Crystal, Case, Theory, Remark, Result
NO adsorbed on Ru(0001) with a precoverage of 2.9 PF3 nm⁻², 1.02 nm² cell, optB88-vdW//rev-vdW-DF2, the same calculation in rev-vdW-DF2 missed its lab check on clean surfaces, adsorption energy E_ads (negative = bound) -2.77 eV; adsorption energy penalty vs. the clean surface (positive = weaker binding) 0.02 eV
Ir(acac)3 adsorbed on Ir(111) precovered with 3.7 CH3 per nm², "1.61 nm² cell, acac: acetylacetonate", rev-vdW-DF2, this method missed its lab check on clean surfaces, adsorption energy E_ads (negative = bound) -1.49 eV; adsorption energy penalty vs. the clean surface (positive = weaker binding) 0.73 eV
Rh(EtCp)(CO)2 adsorbed on Rh(111) precovered with 1.3 (EtCp) per nm², 1.57 nm² cell, rev-vdW-DF2, this method missed its lab check on clean surfaces, adsorption energy E_ads (negative = bound) -3.44 eV
MoH2Cp2 adsorbed on Mo(321) precovered with 10.8 O per nm², 1.67 nm² cell, rev-vdW-DF2, "this method missed its lab check on clean surfaces; an adsorbate's ring lies on the surface, and has nearly left its metal; an adsorbed state may be short-lived; it may split as it lands", adsorption energy E_ads (negative = bound) -1.51 eV; adsorption energy penalty vs. the clean surface (positive = weaker binding) 3.04 eV